| crystal | case | functional | remark | core-level Co 2p3/2 binding-energy shift (relative to the substrate's own line) [eV] | initial-state part of the Co 2p3/2 shift (relative to the substrate's own line) [eV] | final-state (screening) part of the Co 2p3/2 shift (relative to the substrate's own line) [eV] |
|---|---|---|---|---|---|---|
| bare Co(0001) | surface Co atom (bonded to 9 Co, and to C and Pt of the adsorbate; 0.2 Å above the adsorbate-free surface's top heavy atom; one of 2 alike) beside reacted Pt(MeCp)Me3 (split into C7H10Pt (on Co) and 2 × CH3 (on Co)), coverage 1.19 per nm² | r2SCAN ΔSCF on r2SCAN+rVV10 geometries | its lab check passed, but had no case like this; other products may be lower; about the mean of a spin-split line | -0.14 | -0.11 | -0.03 |